Calculated properties

crystal & symmetry & experimental value & method & ε(0) \\
\hline
gamma-Ge3N4 & Fd-3m & Ge3N4 (phase not stated): static permittivity 6.5 (film) & DFT-r2SCAN & 15 \\
CdZn2S3 & Cmc2_1 & - & r2SCANh & 8 \\
ZnNi3B4O10 & P1 & - & r2SCAN+U, with HSE06's ε∞ & 8 \\
Ca2GeO4 & Pnma & - & r2SCAN0 & 7 \\
Mg3MnS4 & P-43m & - & r2SCAN, with HSE06's ε∞ & 6 \\
ordered Hf0.75Zr0.25O2 & I-42m & - & DFT-r2SCAN & 92 \\
HgSc2O4 & Fd-3m & - & r2SCANh & 19 \\
CaLu2O4 & Pnma & - & DFT-r2SCAN & 27 \\